Computed values

La4NiO8 (space group Cmmm), +1.5% shear strain between [010] and [001]
functional: PET-OMAD-S (machine-learned potential)
elastic strain energy: -2.344 meV per atom
shear component of the stress tensor: 0.701 GPa

Sc$_5$AgS$_8$ (space group F$\bar{4}$3m), (111) biaxial strain, ε = +1%
functional: r²SCAN
elastic strain energy: 1.511 meV per atom
⟨σ$_∥$⟩ (tension positive): 1.170 GPa

scheelite-type calcium molybdenum oxide, (001) biaxial strain, ε = +2%
functional: LDA
elastic strain energy: 5.806 meV per atom
⟨σ$_∥$⟩ (tension positive): 3.618 GPa

LaLuV$_2$O$_8$ (space group I$\bar{4}$m2), (100) biaxial strain, ε = -1.6%
functional: PBEsol
elastic strain energy: 7.644 meV per atom
⟨σ$_∥$⟩ (tension positive): -5.420 GPa